FeCaSi2O6 [C2/c] by PBE+U => spin moment of Fe 3.46 μB